First-principles data

A neutral carbon interstitial in orthorhombic Mn2PtNi9 (No. 65) (24-atom cell, μ_i = μ_i(pure element)) was studied in optB86b-vdW (remark: doubtful: it includes the strain energy of another functional's geometry), where its E_form equals 0.6 eV.
Within MS-B86bl, a neutral magnesium monovacancy (8-fold site) in tetragonal Sr4Mg3Al (No. 123) (32-atom cell, μ_i = μ_i(pure element)) (remark: doubtful: it includes the strain energy of another functional's geometry) is found to have an E_form of 0.5 eV.
A neutral indium-on-gold antisite in tetragonal Ni2AuIn (No. 123) (32-atom cell, μ_i = μ_i(pure element)) was studied in r2SCAN+rVV10, where its E_form equals 0.1 eV.
A neutral indium monovacancy (site 4 of 5) in monoclinic In5Ga3As3Sb5 (No. 8) (32-atom cell, μ_i = μ_i(pure element)) was studied in DFT-PBEsol (remark: doubtful), where its E_form equals 1.8 eV.